{"compound": "Na5BrCl4", "space_group": "R-3m", "method": "r2SCAN", "average Bader charge of Na [e]": 0.88, "average Bader charge of Br [e]": -0.87, "average Bader charge of Cl [e]": -0.88}
{"compound": "Tl2Ac2Ti3O10", "space_group": "I4/mmm", "method": "r2SCAN+rVV10", "effective mass of electrons [m₀]": 0.68}
{"compound": "YSc2Hf", "space_group": "C2/m", "method": "r2SCAN", "NN Hf–Hf separation [Å]": 2.86, "distance between the nearest scandium and hafnium atoms [Å]": 3.07, "distance between the nearest yttrium and hafnium atoms [Å]": 3.16}
{"compound": "InTa2F11", "space_group": "Ibam", "method": "r2SCAN", "V/N [Å3/atom]": 18.2}
{"compound": "SrNpAs2", "space_group": "R-3m", "method": "r2SCAN+rVV10", "distance between the nearest neptunium and arsenic atoms [Å]": 2.91, "distance between the nearest strontium and arsenic atoms [Å]": 3.16}
{"compound": "Fe2CoAl2B2", "space_group": "Cmmm", "method": "r2SCAN", "bulk modulus [GPa]": 196}
{"compound": "Cd7ZnTe8", "space_group": "F-43m", "method": "r2SCAN+rVV10", "G [GPa]": 14.5, "elastic modulus (E) [GPa]": 39.2, "transverse contraction ratio": 0.35, "calculated density [g/cm^3]": 5.76, "modulus of hydrostatic compression [GPa]": 43.6, "A^U": 0.94}
{"compound": "Sc5Mg2Ir2Au", "space_group": "P4/mbm", "method": "r2SCAN", "real part of the dielectric function at 633 nm": -4.8, "imaginary part of the dielectric function at 633 nm": 16}